Simulation summary

Calculations on Be2ZnI4Br2 (space group I-42d, tetragonal) with r2SCAN+rVV10 yield a m_h* along the heaviest direction of 10.85 m₀, an energy separation to the next band at the valence band maximum of 0.05 eV, a minimum energy separation to the next conduction band for states near the CBM of 0.09 eV, a smallest separation ΔE_min to the next band for near-edge hole states of 0.00 eV, an energy separation between the CBM and the opposite-spin conduction band edge of 0.00 eV and a splitting between the spin-up and spin-down valence band maxima of 0.00 eV.

With r2SCAN+rVV10, we obtain for yellow-phase SnCsI3 a calculated electronic band gap of 2.30 eV.

With DFT (r2SCAN), we obtain for ReSi2CN3 (space group R3m, rhombohedral) an ε_∞ of 7.26.

Calculations on ZnPtLu (space group Pnma, orthorhombic) with r2SCAN+rVV10 yield a crystallographic density D_x of 13.21 g/cm^3, a formation energy with respect to competing phases of -83 meV/atom, a cohesive energy per atom of 5.17 eV atom⁻¹ and an electronic DOS g(E_F) of 0.39 per eV per atom.

Calculations on NaBa2O (space group Cmme) (wavelength: 633, thickness: 10) with r2SCAN+rVV10 yield a 633 nm reflectivity contrast between light polarizations of 5 points.

With DFT (r2SCAN), we obtain for B2SO6 (space group C2, monoclinic) an ε_∞ of 2.52.

Calculations on ZnSc2S4 (space group Fd-3m) with r2SCAN with spin-orbit coupling yield a valley splitting Δ_v of the valence band edge at the r²SCAN level of 0.000 meV.

With r2SCAN+rVV10, we obtain for RbHI2 (space group C2/m) a crystallographic density D_x of 4.00 g/cm^3, a formation energy with respect to competing phases of 51 meV/atom and a cohesive energy per atom of 2.35 eV atom⁻¹.

Calculations on PrOsC2 (space group Amm2) with DFT (r2SCAN) yield a crystallographic density D_x of 9.78 g/cm^3, a formation energy with respect to competing phases of 151 meV/atom and an electronic DOS g(E_F) of 0.40 per eV per atom.

Calculations on CsSbO4H4 (space group C2, monoclinic) with hybrid DFT (HSE06) (remark: without LO-TO splitting) yield a maximum zone-center phonon frequency (no LO-TO splitting) of 3723 1/cm.

Calculations on GaPtDy (space group Pnma, orthorhombic) with DFT (r2SCAN) yield a fully quasi-harmonic mean linear thermal expansivity at T = 300 K computed with r2SCAN of 12.7 ×10⁻⁶ K⁻¹ and a r²SCAN fraction of the positive part of CTE(300 K) compensated by modes with γ_i < 0 of 0.0 %.

With DFT (r2SCAN), we obtain for TaYC2 (space group R-3m, rhombohedral) a cell volume per atom of 13.2 A^3/atom.

Calculations on In4Ca3N3 (space group I4/mmm, tetragonal) with r2SCAN+rVV10 yield a net spin moment of 0.00 μ_B/atom.

Calculations on TiCs2Ge3O9 (space group P-6c2, hexagonal) with r2SCAN+rVV10 yield an E_f of -2.21 eV atom⁻¹.

With DFT (r2SCAN), we obtain for ZrSc2S4 (space group C2/m, monoclinic) an E_f of -2.07 eV atom⁻¹.

Calculations on Re3H (space group P6322, hexagonal) with DFT (r2SCAN) yield an e-ph-limited resistivity at 300 K, minimised over current direction of 15.78 μΩ·cm.

With PBEsol, Reuss's bound at 300 K, we obtain for AgCd (space group Pnma) a Reuss lower bound on the bulk modulus at T = 300 K from GGA-PBEsol of 85 GPa.

With r2SCAN+rVV10, we obtain for LaBiO2Te (space group P4/nmm) an E_f of -2.17 eV atom⁻¹.

Calculations on MgSi2B12 (space group Pnma, orthorhombic) with r2SCAN+rVV10 yield a net spin moment of 0.00 μ_B/atom.

With r2SCAN+rVV10, we obtain for AcN (space group Fm-3m) a net spin moment of 0.00 μ_B/atom.

Calculations on PdLaCa2 (space group Pnma, orthorhombic) with DFT (r2SCAN) yield a Fermi velocity of 1.95 10⁵ m/s.

With r2SCAN+rVV10, we obtain for In4Te4SeS (space group P1, triclinic) a crystallographic density D_x of 5.36 g/cm^3, a formation energy with respect to competing phases of 24 meV/atom and a cohesive energy per atom of 3.13 eV atom⁻¹.

With a learned potential, quasi-harmonic to first order, on a structure that the potential relaxed and DFT didn't, we obtain for Rh6Ca5Sb6 (space group Im-3m, cubic) a MLIP-predicted c-axis CTE at 300 K of 11.2 ×10⁻⁶ K⁻¹.

Calculations on Sr4GeP4 (space group P-43n, cubic) with r2SCAN+rVV10 yield a highest value of the Brillouin figure n⁷p²/(ρv) of 202 10⁻⁹ m² s/kg, a pressure dependence of the mean index of refraction d⟨n⟩/dP of 8.25 10⁻³ per GPa, a max. stress optical coefficient (SOC) of 5 per TPa and a largest longitudinal-mode acousto-optic figure of merit of 2.88 10⁻¹⁵ s³/kg.